Simulation summary

| compound | case | method | remark | result |
|---|---|---|---|---|
| bare Mo(110) | reaction [C4H9S]* + MoCl5 → Cl* + [C4H9S]MoCl4* at a full inhibitor layer of butanethiol (bound by BuSH → C4H9S* + ½ H2; 5.9 per nm²), less one molecule per cell,, 1.54 nm² cell, gas at 10 Pa | transition-state theory on rev-vdW-DF2//r2SCAN+rVV10 | not checked against measurements; from a constrained structure, not a true saddle; the top may be a constrained point on the way into the layer; with estimated vibrations | log10 of the probability of reaction per gas-surface collision at 400 °C 0.0 |
| clean (110) surface of tungsten | reaction Mo(PhEt)2 → C16H19Mo* + H* (by C-H scission; Mo(PhEt)2 = bis(ethylbenzene)molybdenum) at a full inhibitor layer of aniline (bound by aniline → C6H6N* + ½ H2; 2.0 per nm²), 1.48 nm² slab cell, gas phase at 10 Pa | transition-state theory on optB88-vdW//r2SCAN+rVV10 | not checked against measurements; a structure isn't fully relaxed; with estimated vibrations | log10 of the probability of reaction per gas-surface collision at 250 °C 0.0 |
| clean TiN(100) | reaction Ru(dmbd)(CO)3 → Ru(dmbd)(CO)2* + CO* (Ru(dmbd)(CO)3 = tricarbonyl(2,3-dimethylbutadiene)ruthenium) at a full inhibitor layer of butylphosphonic acid (bound by BuPO3H2 → PC4H10O3* + ½ H2; 5.6 per nm²), less one molecule per cell,, 1.78 nm² slab cell, gas phase at 10 Pa | transition-state theory on rev-vdW-DF2//r2SCAN+rVV10 | not checked against measurements; from a constrained structure, not a true saddle; with estimated vibrations | log10 of the probability of reaction per gas-surface collision at 250 °C -49.7 |
| bare Ru(0001) | reaction Ru(dmbd)(CO)3 → Ru(dmbd)(CO)2* + CO* (Ru(dmbd)(CO)3 = tricarbonyl(2,3-dimethylbutadiene)ruthenium) at a full inhibitor layer of acetylacetone (enol) (bound by Hacac → C5H7O2* + ½ H2; 2.5 per nm²), less one molecule per cell,, 1.57 nm² cell, gas at 10 Pa | transition-state theory on optB88-vdW//r2SCAN+rVV10 | not checked against measurements; a higher saddle may lie on the way; an upper limit; the rate leaves out the wait in a deeper state, so may be far too fast; with estimated vibrations | log10 of the probability of reaction per gas-surface collision at 250 °C 0.0 |